DFT results

Q: What does r2SCAN-D4//ωB97X-D3(BJ) give for the reactant complex of the gas-phase abstraction Rh(EtCp)(chd) + CH3 → Rh(cyclo[C(CH2CH2)CHCHCHCH])(chd) + CH4 (doublet; chd: 1,3-cyclohexadiene) (remark: not checked against measurements)?
A: The enthalpy at 298 K relative to the separated reactants is -5.4 kJ/mol.

Q: What does PBE0-D3(BJ)//ωB97X-D3(BJ) give for the pre-reaction complex of the gas-phase ligand exchange RhF6 + SiCl4 → RhClF5 + SiCl3F (S = 3/2) (remark: not checked against measurements)?
A: The enthalpy at 298 K relative to the separated reactants is -31.2 kJ/mol.

Task: estimate the ωB97M-V//ωB97X-D3(BJ) result for the reactant complex of the gas-phase ligand exchange TiCpCl3 + AlCl3 → TiCl4 + AlCpCl2 (2S+1 = 1) (remark: not checked against measurements).
Answer: enthalpy at 298 K relative to the separated reactants -75.9 kJ/mol

Task: estimate the PBE0-D3(BJ)//ωB97X-D3(BJ) result for the product complex of the gas-phase ligand exchange BCl2CH3 + Al(CH3)3 → BCl(CH3)2 + Al(CH3)2Cl (singlet) (remark: not checked against measurements).
Answer: enthalpy at 298 K relative to the separated reactants -156.0 kJ/mol

Q: What does r2SCAN-D4//ωB97X-D3(BJ) give for the product complex of the gas-phase protolysis WH2Cp2 + CH3SH → WH2(CH3S)Cp + CpH (singlet) (remark: not checked against measurements)?
A: The enthalpy at 298 K relative to the separated reactants is 12.7 kJ/mol.

Task: estimate the ωB97M-V//ωB97X-D3(BJ) result for the product complex of the gas-phase ligand exchange Cu(iPr-amd) + SiH2Cl2 → CuH + SiHCl2N(C(CH3)(NCH(CH3)2))(CH(CH3)2) (singlet; iPr-amd: N,N'-diisopropylacetamidinate) (remark: not checked against measurements).
Answer: enthalpy at 298 K relative to the separated reactants -132.5 kJ/mol

Q: What does r2SCAN-D4//ωB97X-D3(BJ) give for the reactant complex of the gas-phase reaction MoO2(acac)2 + C6H5OH → MoO2(OC6H5)(acac) + Hacac (singlet; second reactant: a molecular model of a phenolic hydroxyl; surface modeled: an oxidised carbon mask, or a resist; Hacac: acetylacetone (enol), acac: acetylacetonate) (remark: not checked against measurements)?
A: The enthalpy at 298 K relative to the separated reactants is -54.1 kJ/mol.

Q: What does PBE0-D3(BJ)//ωB97X-D3(BJ) give for the reactant complex of the gas-phase ligand exchange HfH2F2 + AlH3 → HfH3F + AlH2F (singlet) (remark: not checked against measurements)?
A: The enthalpy at 298 K relative to the separated reactants is -161.8 kJ/mol.

Q: What does PBE0-D3(BJ)//ωB97X-D3(BJ) give for the reactant complex of the gas-phase abstraction Cu(P(CH3)3)Cp + NH2 → Cu(P(CH2)(CH3)2)Cp + NH3 (calculated as a doublet) (remark: not checked against measurements)?
A: The enthalpy at 298 K relative to the separated reactants is -93.7 kJ/mol.

Task: estimate the ωB97M-V//ωB97X-D3(BJ) result for the reactant complex of the gas-phase protolysis PtF6 + CH3OH → Pt(CH3O)F5 + HF (triplet) (remark: not checked against measurements; strong spin-orbit coupling is left out).
Answer: enthalpy at 298 K relative to the separated reactants -166.1 kJ/mol

Q: What does ωB97M-V//ωB97X-D3(BJ) give for the reactant complex of the gas-phase ligand exchange TiCpCl3 + Zn(C2H5)2 → Ti(C2H5)CpCl2 + Zn(C2H5)Cl (singlet) (remark: not checked against measurements)?
A: The enthalpy at 298 K relative to the separated reactants is -30.3 kJ/mol.

Q: What does r2SCAN-D4//ωB97X-D3(BJ) give for the reactant complex of the gas-phase oxidative addition Rh(hfac)(CO) + HCl → RhH(hfac)Cl(CO) (singlet; hfac: hexafluoroacetylacetonate) (remark: not checked against measurements)?
A: The enthalpy at 298 K relative to the separated reactants is -94.7 kJ/mol.

Task: estimate the ωB97M-V//ωB97X-D3(BJ) result for the reactant complex of the gas-phase ligand exchange TaH3Cp2 + Al(CH3)3 → TaH2(CH3)Cp2 + AlH(CH3)2 (2S+1 = 1) (remark: not checked against measurements).
Answer: enthalpy at 298 K relative to the separated reactants -71.4 kJ/mol

Q: What does PBE0-D3(BJ)//ωB97X-D3(BJ) give for an intermediate of the gas-phase protolysis Sc(Me-amd)Cp2 + HCl → ScCp2Cl + HMe-amd (singlet, whose only reacting bonds are the old Sc-N and the new H-N; HMe-amd: N,N'-dimethylacetamidine, Me-amd: N,N'-dimethylacetamidinate) (remark: not checked against measurements)?
A: The enthalpy at 298 K relative to the separated reactants is -39.8 kJ/mol.

Task: estimate the PBE0-D3(BJ)//ωB97X-D3(BJ) result for the pre-reaction complex of the gas-phase ligand exchange WH2(O)F2 + AlH3 → WH3(O)F + AlH2F (2S+1 = 1) (remark: not checked against measurements).
Answer: enthalpy at 298 K relative to the separated reactants -156.2 kJ/mol

Task: estimate the PBE0-D3(BJ)//ωB97X-D3(BJ) result for the reactant complex of the gas-phase ligand exchange Pt(CH3)2(cod) + Al(C2H5)3 → Pt(C2H5)(CH3)(cod) + Al(C2H5)2(CH3) (singlet; cod: 1,5-cyclooctadiene) (remark: not checked against measurements).
Answer: enthalpy at 298 K relative to the separated reactants -46.7 kJ/mol